Relaxed structures from a DFT study of the aqueous cleavage of the Si-N bond of Si(NH2)2(OH)-NHSiH3 (a cluster model of silicon nitride) by HF2⁻; 4 further explicit waters

They can include metastable forms and fragments. Learned potentials proposed many of the starting structures.

The reactants' complex (2 F, 18 H, 3 N, 5 O and 2 Si atoms, charge -1, singlet), relaxed in B3LYP-D4 in a continuum of water:
30
pbc="F F F"
N 0.17 -0.358 -0.976
Si 0.543 -1.288 0.549
N 2.172 -0.893 0.815
O -0.618 -0.889 1.599
N 0.434 -2.963 0.26
Si 1.616 -4.018 -0.45
F 1.13 2.087 -1.005
F -1.154 1.438 2.249
O -2.662 -0.06 -1.284
O -2.639 2.188 0.226
O 1.169 2.574 1.605
O -0.929 3.557 -1.473
H -0.86 -0.296 -1.143
H 0.58 -0.809 -1.802
H 2.701 -1.378 1.537
H 2.501 0.065 0.71
H -0.828 0.078 1.867
H -0.448 -3.404 0.522
H 0.933 -5.282 -0.819
H 2.732 -4.335 0.478
H 2.205 -3.396 -1.663
H 0.549 0.643 -0.972
H -3.143 -0.752 -0.806
H -2.725 0.748 -0.705
H -2.082 1.937 1.011
H -2.05 2.74 -0.342
H 0.312 2.171 1.884
H 1.2 2.409 0.63
H -0.714 4.459 -1.194
H -0.096 3.024 -1.309

The products' complex (2 F, 18 H, 3 N, 5 O and 2 Si atoms, charge -1, singlet), relaxed in B3LYP-D4 in a continuum of water:
30
pbc="F F F"
N 0.535 2.077 0.637
Si 1.442 1.806 -0.791
N 0.524 2.003 -2.222
O 2.16 0.353 -0.804
N 0.467 -1.634 -0.121
Si 0.04 -2.63 -1.489
F -1.623 0.097 0.88
F 2.651 2.888 -0.723
O -1.985 0.538 -1.724
O 1.885 0.986 2.862
O -3.299 -1.931 0.914
O -0.519 -0.487 3.241
H -2.665 -1.167 0.895
H -0.307 1.493 0.747
H 0.93 1.678 -3.1
H 0.055 2.897 -2.374
H 1.58 -0.445 -0.557
H -0.293 -1.039 0.245
H 1.066 -3.694 -1.604
H 0.046 -1.801 -2.717
H -1.302 -3.262 -1.364
H 0.312 3.045 0.872
H -1.144 0.985 -1.964
H -1.894 0.377 -0.754
H 2.59 0.422 2.509
H 1.479 1.413 2.059
H 0.864 -2.148 0.669
H -2.992 -2.52 0.209
H 0.347 -0.031 3.189
H -0.951 -0.27 2.38

An intermediate (2 F, 18 H, 3 N, 5 O and 2 Si atoms, charge -1, singlet), relaxed in B3LYP-D4 in a continuum of water:
30
pbc="F F F"
N -0.681 -0.92 0.396
Si 0.609 0.349 1.174
N 1.77 -0.084 -0.054
O -0.523 1.55 0.793
N 0.489 -0.438 2.717
Si 1.299 0.027 4.167
F -1.477 -0.762 -2.289
F 1.697 1.517 1.836
O -3.555 -2.168 -1.607
O 1.483 1.6 -2.324
O -1.312 1.834 -1.877
O 0.759 -0.815 -3.693
H -0.881 -0.79 -0.617
H -0.376 -1.893 0.503
H 1.69 -0.986 -0.519
H 2.747 0.086 0.181
H 1.15 0.014 -3.346
H -0.108 -1.259 2.806
H 0.931 1.386 4.646
H 0.895 -0.943 5.221
H 2.782 -0.017 4.063
H -1.587 -0.853 0.869
H -4.269 -1.945 -2.222
H -2.779 -1.619 -1.906
H 0.527 1.826 -2.279
H 1.616 1.052 -1.505
H -1.444 0.876 -2.1
H -0.246 2.431 1.083
H -0.098 -0.867 -3.199
H -1.107 1.808 -0.916

An intermediate (2 F, 18 H, 3 N, 5 O and 2 Si atoms, charge -1, singlet), relaxed in B3LYP-D4 in a continuum of water:
30
pbc="F F F"
N -0.313 1.615 0.378
Si 0.634 0.99 -1.064
N 2.283 0.611 -0.892
O -0.317 0.717 -2.421
N 0.133 -0.827 -0.495
Si 0.196 -2.132 -1.724
F -2.355 -0.282 0.577
F 0.986 2.592 -1.541
O 1.809 -1.386 1.823
O 0.809 0.848 2.625
O -3.106 0.214 -1.887
O -1.561 -0.329 3.13
H -2.924 0.006 -0.934
H -1.234 1.143 0.472
H 2.654 -0.259 -0.527
H 3.007 1.299 -1.076
H -0.309 1.444 -3.062
H -0.839 -0.78 -0.109
H 1.327 -1.89 -2.64
H -1.091 -2.168 -2.443
H 0.406 -3.407 -0.999
H -0.47 2.626 0.337
H 1.408 -2.073 2.374
H 1.478 -0.502 2.215
H 1.258 1.46 3.224
H 0.205 1.392 1.323
H 0.723 -1.092 0.324
H -2.209 0.389 -2.233
H -0.679 0.127 3.036
H -1.91 -0.347 2.207

An intermediate (2 F, 18 H, 3 N, 5 O and 2 Si atoms, charge -1, singlet), relaxed in B3LYP-D4 in a continuum of water:
30
pbc="F F F"
N 0.342 -0.208 2.105
Si 1.052 -1.077 0.762
N 0.982 -2.793 0.597
O 1.662 -0.15 -0.492
N -0.832 -0.982 -0.156
Si -2.172 -2.025 0.393
F 2.565 -1.115 1.546
F -0.391 2.497 -2.257
O -1.772 1.814 -0.132
O 1.712 2.651 -0.663
O 0.208 0.072 -2.803
O 0.25 2.587 1.735
H -0.653 -0.303 2.296
H 0.847 -0.312 2.984
H 0.434 -3.262 -0.117
H 1.818 -3.329 0.816
H 1.16 -0.12 -1.341
H -1.132 0.015 -0.103
H -1.939 -3.389 -0.123
H -2.196 -2.008 1.871
H -3.452 -1.497 -0.134
H 0.763 0.049 -3.597
H -1.299 2.097 -0.96
H -1.199 2.155 0.588
H 0.941 2.673 -1.291
H 1.852 1.689 -0.527
H -0.036 1.04 -2.669
H -0.677 -1.127 -1.163
H 0.814 2.749 0.945
H 0.347 1.608 1.89
